Calculated properties

crystal	symmetry	theory	wavelength of the dip in R(λ) [nm]	reflectance at the dip minimum [%]
Ba₂RhSbN	#123	r²SCAN+rVV10	460	35
CaAlGe	P-6m2	r2SCAN meta-GGA	430	42
intermetallic Ca₃MgIn	#63	r2SCAN meta-GGA	460	47
La₆SbSe₅	#12	r²SCAN+rVV10	620	13